Computed values

According to r²SCAN+U, FeLa$_5$O$_{16}$Re$_3$ (P$\bar{1}$) has an elastic tensor component C$_{45}$ of 3.8 GPa, an elastic tensor component C$_{46}$ of 4.7 GPa and an elastic tensor component C$_{56}$ of 2.6 GPa. At the r2SCAN level, FLa$_3$O$_8$Si$_2$ (C2/c) shows an elastic tensor component C$_{44}$ of 50.7 GPa, an elastic tensor component C$_{55}$ of 44.7 GPa, an elastic tensor component C$_{66}$ of 41.6 GPa, an elastic tensor component C$_{15}$ of -16.6 GPa, an elastic tensor component C$_{25}$ of -5.2 GPa and an elastic tensor component C$_{35}$ of -8.2 GPa. At the r2SCAN level, InIrMg$_2$O$_6$ (R3) shows an elastic tensor component C$_{11}$ of 283 GPa, an elastic tensor component C$_{12}$ of 128 GPa, an elastic tensor component C$_{13}$ of 117 GPa, an elastic tensor component C$_{33}$ of 251 GPa, an elastic tensor component C$_{44}$ of 79.6 GPa and an elastic tensor component C$_{14}$ of 4.9 GPa. According to r2SCAN, GaIr$_2$Sr$_2$Zn$_3$ (Cm) has an elastic tensor component C$_{44}$ of 38.0 GPa, an elastic tensor component C$_{55}$ of 23.0 GPa, an elastic tensor component C$_{66}$ of 20.7 GPa, an elastic tensor component C$_{15}$ of -4.2 GPa, an elastic tensor component C$_{25}$ of 2.1 GPa and an elastic tensor component C$_{35}$ of 3.4 GPa.